1. tetragonal Sr3MgSe2S2 in P4mm, #99, superlattice with 2/2 periodicity: PET-MAD-S 1.6 (machine-learned potential) highest zone-center phonon frequency of the computed cell 343.1 1/cm
2. Sr2Ag2AsBi in P3m1: PET-MAD-S 1.6 (machine-learned potential) highest zone-center phonon frequency of the computed cell 164.8 1/cm
3. trigonal CdZn2BiSb in P3m1, #156, superlattice with 1/1 periodicity: SevenNet-0 (machine-learned potential) highest zone-center phonon frequency of the computed cell 144.9 1/cm
4. tetragonal Ce2CuAgO2S2 in P-4m2, #115, superlattice with 1/1 periodicity: MACE-MPA-0 (machine-learned potential) highest zone-center phonon frequency of the computed cell 377.8 1/cm
5. SrCdSb2 in P4/nmm: DFT-PBEsol highest zone-center phonon frequency of the computed cell 156.2 1/cm
6. cubic ScAgCuGa in F-43m, #216: HSE12 highest zone-center phonon frequency of the computed cell 236.9 1/cm, Voigt-Reuss-Hill Poisson ratio ν_VRH 0.366
7. orthorhombic CsRb3Pt2Bi2Sb2 in Amm2, #38, superlattice with 1/1 periodicity: PET-OMat-S (machine-learned potential) highest zone-center phonon frequency of the computed cell 205.2 1/cm
8. orthorhombic IrCd4 in Ccce, #68: PET-OMat-S (machine-learned potential) highest zone-center phonon frequency of the computed cell 170.2 1/cm
9. Ba2Sr2SeSTe2 in Pmm2, 1 + 1 superlattice: PET-OMat-S (machine-learned potential) highest zone-center phonon frequency of the computed cell 194.6 1/cm
10. AlGaS2Te in Imm2, 1 + 1 superlattice: PET-OMat-S (machine-learned potential) highest zone-center phonon frequency of the computed cell 442.1 1/cm
11. tetragonal AuGaS2 in I-42d, #122: PET-MAD-S 1.6 (machine-learned potential) highest zone-center phonon frequency of the computed cell 352.6 1/cm